the aqueous cleavage of the Si-O bond of Si(C(CH3)3)(OH)2-OSiH3 (a cluster model of a low-k film or a silane's monolayer) by H3PO4, 3 further explicit waters, etchant at 1 mol/L, associative path; B3LYP-D4/C-PCM (remark: this method missed its lab check); rise in G at 25 °C evaluated between the same two points as the ωB97M-V barrier 95.1 kJ/mol
isolated S adatom on Nb(110); transition-state theory on RPBE with r2SCAN+rVV10's prefactor (remark: the same calculation in r2SCAN+rVV10 missed its lab check on barriers); hop frequency per pathway in the easiest direction at 25 °C 800 s⁻¹; hop frequency per pathway in the easiest direction at 100 °C 67000 s⁻¹; hop frequency per pathway in the easiest direction at 250 °C 1.1e+07 s⁻¹; hop frequency per pathway in the easiest direction at 400 °C 1.7e+08 s⁻¹
Si2H6(a) → SiH3SiH2(a) + H(a) on the Mo(321) surface with a preadsorbed fluorine density of 10.8 atoms/nm², supercell area of 1.11 nm²; optB88-vdW//rev-vdW-DF2 (remark: the same calculation in rev-vdW-DF2 missed its lab check on clean surfaces' barriers; an adsorbed state may be short-lived; the saddle is mainly another motion than the bond's breaking); reverse E_a relative to isolated adsorbed products 0.21 eV
a single Mn adatom on α-cristobalite SiO2(101) with 2.4 OSiMe3 and 2.4 OH per nm², unreacted with the surface; HSE06+D3(BJ)//r2SCAN+rVV10 (remark: the same calculation in r2SCAN+rVV10 missed its lab check; an atom lies within the surface); E_bind vs. free atom (> 0 if bound) 0.51 eV
HF + Sc(OH)2(OScCl2(H2O))(H2O) = ScFCl2(H2O) + Sc(OH)3(H2O) (aqueous, left to right), 1 M undissociated species in pure water, implicit solvent only; DLPNO-CCSD(T)/CBS//B3LYP-D4 plus ωB97M-V/SMD solvation (remark: checked against only a few measurements; the continuum hydrates HF too weakly); ΔG at 25 °C -15.2 kJ/mol
monolayer CuAlP2S6 with a CuInP2S6-type structure, antipolar, alternating rows of cells oppositely polarized, at the polar structure's cell; r2SCAN (remark: not checked against measurements); total energy minus that of the polar form -88.6 meV per 10-atom cell
diamond cubic silicon (Fd-3m), C in an interstitial position complexed with Zn on a lattice site (C_i–Zn_Si), total magnetic moment 1 μB for q = +1 and 0 μB for q = 0; HSE06 (remark: it has rearranged away from the named sites; the same atoms are lower as another defect); offset ΔQ of the potential energy curve minima for charge states +1 and 0 4.59 amu^½ Å; ΔR_max between charge states +1 and 0 0.48 Å
reaction Pt(CH3)3(Cp)* + O* → Pt(CH3)3* + cyclo[CH(O)CHCHCHCH]* on Pt(111); rev-vdW-DF2 (remark: this method missed its lab check; only an estimate, as no saddle converged); activation energy relative to the separately adsorbed reactants 0.58 eV
TiC (Fm-3m), Li migration by the interstitial mechanism; r2SCAN; net Bader charge of the Li atom in the transition state 0.78 e; Li magnetic moment at the saddle point 0 μB; defect relaxation volume in the saddle-point configuration 10.7 Å^3; minimum Li-C distance at the transition state 1.73 Å; minimum Li-Ti distance at the transition state 1.91 Å
monoclinic HfO2(-111) hydroxylated to 2.3 bridged and 2.3 terminal OH groups/nm², O atom (in C6H14O3V; bonded to V) of the adsorbed product of the step O-H* + VO(OiPr)3 → O-VO(OiPr)2* + iPrOH, at a coverage of 0.76/nm²; PBEsol ΔSCF on r2SCAN+rVV10 geometries (remark: not checked against measurements; the product may have lower forms); core-level O 1s binding-energy shift (relative to O bonded to V in gaseous VO(OiPr)3) -0.85 eV
polar orthorhombic (Pca21) ZrO2 with La on 6.25% of the cation sites and compensating vacancies on 1.56% of the O sites, (111) film at 0% biaxial strain, one quasi-random Zr30La2O63 cell, uniform polarization reversal with the polar and spacer layers swapping roles; r2SCAN+rVV10; transition-state cell volume normalised by the number of cation sites 34.52 Å^3; calculated bandgap (at the transition state) 4.02 eV
InGaZnO4 in a low-density amorphous state at 5.53 g/cm³, O atom (bonded to 1 Ga and 2 Zn; 3.92 Å from the defect) at an O vacancy holding two H (charge 0; as two H on metals; the missing O was bonded to 3 In and 1 Ga; nearest metals Ga at 1.9 Å, In at 2.3 Å, In at 2.4 Å, In at 2.8 Å and Zn at 3.3 Å); LAK on r2SCAN geometries (remark: such values missed their lab check; a learned potential made the glass; includes a lasting rearrangement of the glass); ¹⁷O NMR quadrupolar coupling parameter C_Q 4.14 MHz
the reaction CH3CH2OH* → CH3CH2O* + H* on Rh(111) precovered with 3.0 PF3 per nm², 1.01 nm² cell; harmonic transition-state theory on rev-vdW-DF2 (remark: this method missed its lab check on clean surfaces' barriers); log10(k_f/s⁻¹) at 200 °C 6.4; log10(k_f/s⁻¹) at 300 °C 7.6; log10(k_f/s⁻¹) at 400 °C 8.4; 300 °C reverse rate constant per site at unit coverages, log10(k/s⁻¹) 5.3
ZB AlN containing 12.5% beryllium and 12.5% hafnium (cation basis), stress-free, Al36Be6Hf6N48 SQS supercell, one configuration; r2SCAN+rVV10 (remark: not checked against measurements); total energy relative to the wurtzite structure 43.7 meV per formula unit
amorphous Ga-Zn oxide (Ga:Zn = 2:1), O atom (bonded to 3 Ga; 3.14 Å from the defect) at interstitial H (charge -1; as a hydroxyl; nearest metals Ga at 2.3 Å, Zn at 2.4 Å, Ga at 2.5 Å, Ga at 2.5 Å and Zn at 2.7 Å); r2SCAN (remark: not checked against measurements; a learned potential made the glass; metals trap two of the electrons; includes a lasting rearrangement of the glass; without the cell's charged background, about 0.2 eV higher per unit of positive charge; with the core hole its sign may differ); O 1s XPS binding energy shift (initial-state approximation) referenced to the mean of all O sites in the defect-free film 0.44 eV; initial-state contribution to the O 1s binding energy shift, referenced to the same atom with no defect present -0.04 eV
an N vacancy near the interface of SiO2 on Si3N4, 1.1 Å into the amorphous SiO2 from interface 1; r2SCAN (remark: one site in one model; the defect moves or rebonds away from this site; its rebonding leaves an atom further out short of a bond; the same calculation in HSE06 missed its lab check); E_t − E_v (+1/0), a-Si3N4 1.28 eV; E_t − E_v (0/-1), a-Si3N4 2.40 eV